Simulation summary

formula & space group & system & theory & remark & result \\
\hline
Ca4Cu2Te3 & P-3m1 & - & DFT (PBEsol) & - & magnetic moment 0.00 μB/atom \\
KScZr2N4 & R-3m & - & DFT (PBEsol) & - & ρ 5.07 g/cm³; E_compound − E_competing phases -12 meV atom⁻¹ \\
Ba2Sr4La3W6N18 & Immm & - & DFT (r2SCAN) & - & rigidity modulus 77 GPa; modulus of elasticity 197 GPa \\
KInS2(110) slab & I4/mcm & against: water & band alignment (HSE06, as a correction to r²SCAN+rVV10) & about 1.5 eV more on a face of like energy & lesser of the H₂ and O₂ evolution margins in neutral water at the lowest-energy facet with the HSE06 hybrid functional -1.05 eV \\